First-principles data

crystal & system & method & result \\
\hline
single Sb dopant replacing a host atom 2.1 Å under the Cu(111) surface & - & rev-vdW-DF2 & height of Sb above the clean surface's top atoms -1.98 Å; displacement of Sb from the lattice site 0.08 Å; distance from Sb to the nearest Cu 2.61 Å; Bader charge of Sb 0.20 e; largest displacement of a host atom 0.26 Å \\
single Sb_Si defect 1.9 Å beneath the Si-terminated TaSi$_2$(10$\bar{1}$2) surface & - & rev-vdW-DF2 & height of Sb above the clean surface's top atoms -1.75 Å; displacement of Sb from the lattice site 0.16 Å; distance from Sb to the nearest Ta 2.66 Å; distance from Sb to the nearest Si 2.68 Å; Bader charge of Sb -0.39 e; largest displacement of a host atom 0.48 Å \\
Si-terminated MnP-type RhSi(011) with one Si atom replaced by Sb at a depth of 4.2 Å & unit cell with b < a < c & rev-vdW-DF2 & height of Sb above the clean surface's top atoms -4.19 Å; displacement of Sb from the lattice site 0.26 Å; distance from Sb to the nearest Rh 2.55 Å; distance from Sb to the nearest Si 2.82 Å; Bader charge of Sb 0.62 e; largest displacement of a host atom 0.43 Å \\
substitutional Sb at the Rh site 0.2 Å below the Al/Rh-terminated RhAl(110) surface & Sb displaced from the lattice site after relaxation & rev-vdW-DF2 & height of Sb above the clean surface's top atoms 1.38 Å; displacement of Sb from the lattice site 1.57 Å; distance from Sb to the nearest Al 2.97 Å; distance from Sb to the nearest Rh 3.21 Å; Bader charge of Sb -0.51 e; largest displacement of a host atom 0.16 Å \\